Computed values

## Sb grain-boundary diffusion in the (10-11)[1-210] symmetric tilt GB of HCP Ru
DFT (PBEsol) results
remark: the same calculation in r2SCAN missed its lab check
segregation energy from its most stable site in bulk Ru (negative if bound): -0.33 eV